Calculated properties

| crystal | space group | theory | ρλ along the worst axis [×10⁻¹⁶ Ω m²] | spin polarization of the current [%] |
|---|---|---|---|---|
| Mn<sub>3</sub>Co<sub>4</sub>As | I4/mmm | r²SCAN | 19.7 | 100 |